First-principles data

DFT (r2SCAN) run on Si2N2O (space group Cmc21), interstitial Al, in the lowest form on its migration path (remark: not checked against measurements) finished: relaxation volume in charge state +1 with the Fermi level at the valence band maximum = 10.2 Å^3, ΔV_rel (q = +1, EF = EC) = 20.9 Å^3
DFT (r2SCAN) run on gold dialuminide (space group Fm-3m), carbon dopant on a gold site (C(Au)) (remark: another form has nearly the same energy) finished: point-defect relaxation volume from a 192-site supercell calculation = -15.4 Å^3, shortest defect–Al distance = 2.18 Å, displacement of the C defect atom from its site center = 0.43 Å, QTAIM charge of the C defect atom = -2.86 e
DFT (r2SCAN) run on Pt (space group Fm-3m), B migration by the interstitial mechanism, at the highest saddle for diffusion in three dimensions, B next to 4 Pt (remark: run without spin, though r2SCAN would give the crystal moments; rough, from a coarse k-mesh) finished: V_rel = 12.7 Å^3
hybrid DFT (HSE06) run on baddeleyite (zirconium oxide), hydrogen-hydrogen pair (H(i)–H(i)), most stable geometry for each charge state (remark: not checked against measurements) finished: relaxation volume in charge state 0 = 3.0 Å^3, strain derivative of the formation energy in charge state 0 under tensile biaxial strain in the (001) plane = -75 meV/%, strain coefficient of the formation energy for uniaxial stress along [100], tension positive, charge state q = 0 = -3 meV/%
DFT (r2SCAN) run on monoclinic hafnium dioxide, fluorine-silicon pair (F(O)–Si(Hf)), most stable geometry for each charge state (remark: not checked against measurements) finished: relaxation volume in charge state -1 with the Fermi level at the valence band maximum = 9.8 Å^3, ΔV_rel (q = -1, EF = EC) = 8.9 Å^3, formation energy shift per percent of tensile biaxial (001) strain, q = -1, at EF = EV = -96 meV/%, strain derivative of the defect formation energy under uniaxial tension along [100], charge state -1, Fermi level at the VBM = -116 meV/%
DFT (r2SCAN) run on beta-Si3N4 (space group P63/m), Pt on Si's site, in its lowest form at each charge (remark: not checked against measurements) finished: relaxation volume in charge state +1 with the Fermi level at the valence band maximum = 6.5 Å^3, ΔV_rel (q = +1, EF = EC) = 8.8 Å^3
hybrid DFT (HSE06) run on wurtzite aluminium nitride (space group P63mc), iridium dopant on an aluminum site (Ir(Al)), most stable geometry for each charge state (remark: not checked against measurements) finished: relaxation volume in charge state 0 = 5.3 Å^3, strain derivative of the formation energy in charge state 0 under tensile biaxial strain in the (001) plane = -224 meV/%, strain coefficient of the formation energy for uniaxial stress along [100], tension positive, charge state q = 0 = -79 meV/%
DD-r²SCAN run on indium gallium zinc oxide (space group P2/m), tin dopant on a gallium site (Sn(Ga)), cation-ordered structure, lowest-energy configuration for each charge state (remark: not checked against measurements) finished: relaxation volume in charge state +1 with the Fermi level at the valence band maximum = 9.2 Å^3, ΔV_rel (q = +1, EF = EC) = 12.9 Å^3, formation energy shift per percent of tensile biaxial (001) strain, q = +1, at EF = EV = 5 meV/%, strain derivative of the defect formation energy under uniaxial tension along [100], charge state +1, Fermi level at the VBM = -7 meV/%
DFT-PBEsol run on diamond-cubic germanium (space group Fd-3m), vanadium interstitial, in the lowest-lying minimum on its diffusion path (remark: the same calculation in r2SCAN missed its lab check) finished: relaxation volume in charge state +2 with the Fermi level at the valence band maximum = 11.9 Å^3, ΔV_rel (q = +2, EF = EC) = 26.0 Å^3
DFT (r2SCAN) run on bixbyite indium sesquioxide (space group Ia-3), vacancy-hydrogen pair (V(O)–H(i)), most stable geometry for each charge state (remark: the pair may not be bound; not checked against measurements) finished: relaxation volume in charge state +3 with the Fermi level at the valence band maximum = 9.7 Å^3, ΔV_rel (q = +3, EF = EC) = 25.9 Å^3, biaxial strain coefficient of the defect formation energy ((001) plane, tensile positive), lowest value over all orientations, charge state +3, Fermi energy at the valence-band edge = -114 meV/%, max. slope of formation energy vs. (001) biaxial tensile strain across orientational variants of the defect, q = +3, EF = VBM = -81 meV/%, dE_f/dε for uniaxial stress ∥ [110] (ε > 0 in tension, q = +3, EF = E_VBM, min. over orientations) = -57 meV/%, maximum strain derivative of the defect formation energy over orientations, uniaxial tension along [110], charge state +3, Fermi level at the VBM = -16 meV/%
DFT (r2SCAN) run on titanium monosilicide (space group Pnma), platinum dopant on a silicon site (Pt(Si)) finished: point-defect relaxation volume from a 192-site supercell calculation = 7.4 Å^3, shortest defect–Si distance = 2.38 Å, QTAIM charge of the Pt defect atom = -2.27 e
DFT (r2SCAN) run on Ru2Al3 (space group I4/mmm), fluorine interstitial (F(i)), lowest-energy site, F coordinated by 3 Al and 1 Ru (remark: rough, from a coarse k-mesh) finished: V_rel = 12.6 Å^3